Computed values

| Compound | Space group | System | Functional | Largest dynamically screened local magnetic moment along a single axis in the paramagnetic phase (DMFT) [μB] | Maximum instantaneous local moment along a single axis (DMFT) [μB] |
|---|---|---|---|---|---|
| CaCu₂O₃ | Cmmm | double counting: following, kelvin: 600 | PBEsol+DMFT at 600 K, paramagnetic | 0.8 | 0.92 |